r2SCAN meta-GGA run on Ti6O in P-31c finished: intensity reflection coefficient at 450 nm = 56 %, intensity reflection coefficient at 550 nm = 57 %, intensity reflection coefficient at 633 nm = 56 %, intensity reflection coefficient at 650 nm = 56 %